Computed values

Task: estimate the r²SCAN result for SmCr2Si2 in P4/nmm.
Answer: formation energy -0.36 eV per atom

Q: What does r2SCAN+rVV10 give for Y$_2$Cu$_3$As$_4$ in P4/nmm, no. 129?
A: The energy above competing phases is 11 meV/atom and the states at Fermi level is 0.20 per eV per atom.

Task: estimate the r²SCAN result for Be$_2$SiON$_2$ in Pmc2$_1$, no. 26.
Answer: volume 7.9 Å³ per atom

Q: What does r2SCAN+rVV10 give for Mn$_2$VS$_4$ in I4/mmm, no. 139?
A: The largest atomic moment is 3.96 μB, the magnetisation is 0.00 T, the size of the spin polarisation at Fermi level is 0.00 % and the lead of parallel spins over the best other order is -23 meV per magnetic atom.